{"compound": "Al/Ru-terminated RuAl(110) with adsorbed NH", "method": "RPBE//rev-vdW-DF2", "remark": "the same calculation in rev-vdW-DF2 missed its lab check", "ΔE_form (ref. NH3(g) and H2(g)) [eV]": -0.01}
{"compound": "Al/Cu-terminated η2-CuAl(001) (axes b < c < a) with adsorbed cyclo[CH2CHCHCHCHCHCHCH]", "method": "RPBE//rev-vdW-DF2", "remark": "the same calculation in rev-vdW-DF2 missed its lab check", "ΔE_form (ref. CH4(g) and H2(g)) [eV]": 10.35}
{"compound": "Ir(CH2CHCHCH2)Cp adsorbed on Ir(211) precovered with 7.7 NH per nm²", "system": "slab area 1.82 × 10⁻¹⁴ cm² per cell", "method": "optB88-vdW//rev-vdW-DF2", "remark": "the same calculation in rev-vdW-DF2 missed its lab check on clean surfaces", "formation energy (against Ir(CH2CHCHCH2)Cp(g)) [eV]": -1.97, "change in E_ads with respect to the pristine surface (positive = less strongly bound) [eV]": 2.32}
{"compound": "SiH2Cl adsorbed on Nb-precovered (16.9 nm⁻²) Si-terminated NbSi2(10-12)", "system": "slab area 1.53 × 10⁻¹⁴ cm² per cell", "method": "optB88-vdW//rev-vdW-DF2", "remark": "the same calculation in rev-vdW-DF2 missed its lab check on clean surfaces; the surface itself rearranges; the layer rearranges into a lower form than its reference; an adsorbed state may be short-lived; the layer is metastable", "ΔEf (vs. SiH4(g), HCl(g), H2(g)) [eV]": -2.98, "change in E_ads with respect to the pristine surface (positive = less strongly bound) [eV]": -1.38}